Computed values

CaPdAuGa2 in P4/nmm, (100) surface, 8.4 Å film by r²SCAN+rVV10 (remark: doubtful) -> DOS within ~0.2 eV of E<sub>F</sub> 0.616 states/eV per atom
α-tungsten monoboride in I4<sub>1</sub>/amd, No. 141, (100)-oriented surface, 4.7 Å thick film by HSEsol -> DOS within ~0.2 eV of E<sub>F</sub> 0.389 states/eV per atom
orthorhombic intermetallic CaPtAl in Pnma, No. 62, (100)-oriented surface, 10.6 Å thick film by HSEsol (remark: doubtful) -> DOS within ~0.2 eV of E<sub>F</sub> 0.476 states/eV per atom
intermetallic Mn<sub>3</sub>Co, (0001)-oriented film, ~8 Å thick, outermost Co replaced by Ni by HSE06 -> DOS within ~0.2 eV of E<sub>F</sub> 0.489 states/eV per atom